monoclinic HfO₂, lutetium–niobium complex (Lu_Hf–Nb_Hf), minimum-energy configuration at every charge state by DD-r²SCAN (remark: the supercell may bias an open shell's anisotropy; not checked against measurements) => slope of the formation energy with tensile biaxial strain in the (001) plane (charge -1, Fermi level at the valence band top) -92 meV/%, slope of the formation energy with tensile strain under uniaxial stress along [100] (charge -1, Fermi level at the valence band top) -70 meV/%